According to DFT (r2SCAN), Zn6SeS2Te3 (space group P31m) has a volume of 24.5 Å³/atom.
At the DFT (PBEsol) level, In2SiGeO7 (space group Cm) (+1.6% uniaxial strain along [001]) (remark: doubtful) shows a hole mass (harmonic mean over directions) of 2.352 m_e.
According to DFT (PBE), NiZnSe2 (space group R-3m, no. 166) ((0001) plane strained biaxially by -2.4%, remaining dimensions unchanged) has a lowest optical phonon at the zone centre (negative if imaginary) of 84.76 cm⁻¹.
According to HSE06@PBE, a sheet of Sn2SeS3 (+1.5% biaxial strain in its plane) has a calculated band gap of 1.98 eV.
At the rev-vdW-DF2 level, HfMoPb2S4 (space group P-6m2, no. 187) (+3% [1-100] uniaxial strain) shows a volume of 22.8 Å³/atom.
According to SevenNet-0 (machine-learned potential), SnGeO4 (space group Cmmm, no. 65) has a lowest optical phonon at the zone centre (negative if imaginary) of 133.5 cm⁻¹.
According to HSE06@PBE, SnHfSiO6 (space group P2, no. 3) (ε_biax = -2% in the (001) plane) has a calculated smallest direct gap of 5.190 eV.
According to SevenNet-l3i5 (machine-learned potential), defect chalcopyrite cadmium indium telluride (-0.8% [001] uniaxial strain) has an energy relative to the unstrained cell of 0.137 meV/atom and a uniaxial stress, positive in tension of -0.142 GPa.
According to AM05, HfGeO4 (space group I-4m2) has a lowest optical phonon at the zone centre (negative if imaginary) of 145.7 cm⁻¹, a mean electronic relative permittivity of 4.200, a long-wavelength refractive index (mean over directions) of 2.049 and a birefringence (extraordinary less ordinary index) of 0.012.
At the PET-OMat-S (machine-learned potential) level, Hf6BSn2 (space group P-62m, no. 189) shows a lowest optical phonon at the zone centre (negative if imaginary) of 75.26 cm⁻¹.
According to DFT (PBE), In2PAs (space group P-4m2, no. 115) (remark: doubtful: the k-mesh, or the interpolation on it, may be too coarse) has an elastic constant C44 of 32.12 GPa, a Poisson's ratio (Hill average) of 0.306, a Vickers hardness (empirical estimate) of 3.606 GPa, a longitudinal speed of sound in a polycrystal of 4.147 km/s, a transverse speed of sound in a polycrystal of 2.192 km/s and an elastic Debye temperature of 240.2 K.
According to DFT (PBE), WHf2SiO8 (space group P2, no. 3) has a mean distance from the W site to its 6 nearest neighbours of 2.021 Å.
At the revPBE level, RbInZr2O6 (space group I-42m, no. 121) shows a mean electron mass of 0.45 m_e.
At the vdW-DF level, Ir4Cd (space group R-3m, no. 166) (ε_biax = +0.75% in the (0001) plane) shows a volume of 16.1 Å³/atom.
At the PBE+D3(BJ) level, As4O3S3 (space group C2) (remark: without LO-TO splitting) shows a top optical phonon of 671 cm-1.
According to DFT (PBE), fluorite MgF2 (space group Fm-3m) (-1% uniaxial strain along [110]) has a mean electron mass of 0.49 m_e.